We ran DFT-HSE06 on TiZr5N6 (space group P4/mmm) and found that its D(E) averaged from about 0.4 eV below to about 0.4 eV above E<sub>F</sub> is 0.298 states/eV per atom. We ran vdW-DF-C09 on BiLa<sub>4</sub>O<sub>4</sub>Sb (space group Cmmm) and found that its D(E) averaged from about 0.4 eV below to about 0.4 eV above E<sub>F</sub> is 0.176 states/eV per atom and its highest zone-center phonon frequency of the computed cell is 531.6 1/cm. We ran HISS on N<sub>2</sub>NbZr (space group P-6) and found that its D(E) averaged from about 0.4 eV below to about 0.4 eV above E<sub>F</sub> is 0.302 states/eV per atom. We ran DFT-r2SCAN on AsAu<sub>3</sub>Se<sub>4</sub> (space group I-42m) and found that its D(E) averaged from about 0.4 eV below to about 0.4 eV above E<sub>F</sub> is 0.416 states/eV per atom and its highest zone-center phonon frequency of the computed cell is 200.8 1/cm. When Sc3Hf2AlRh6 (space group Immm) (-1.2% biaxial strain in the (010) plane) is calculated with DFT-PBEsol, the D(E) averaged from about 0.4 eV below to about 0.4 eV above E<sub>F</sub> is 0.614 states/eV per atom, the strain energy per atom is 1.734 meV per atom and the mean in-plane stress (negative in compression) is -0.721 GPa. We ran SCAN on monoclinic niobium ditelluride (space group C2/m) and found that its D(E) averaged from about 0.4 eV below to about 0.4 eV above E<sub>F</sub> is 0.386 states/eV per atom. When CCoMgNi<sub>2</sub> (space group P4/mmm) is calculated with DFT-HSE06 (remark: doubtful: the cells may be in different spin or electronic states, so their differences needn't come from the stated change), the D(E) averaged from about 0.4 eV below to about 0.4 eV above E<sub>F</sub> is 0.334 states/eV per atom and the mixing energy relative to Co<sub>3</sub>MgC and Ni<sub>3</sub>MgC in the Pm-3m structure is 48.73 meV per atom. When Au<sub>2</sub>RuV (space group P4/mmm) is calculated with DFT-PBEsol, the D(E) averaged from about 0.4 eV below to about 0.4 eV above E<sub>F</sub> is 0.770 states/eV per atom, the near-E<sub>F</sub> spin polarization is 64.59 %, the highest zone-center phonon frequency of the computed cell is 233.1 1/cm and the largest on-site spin moment is 1.413 μB.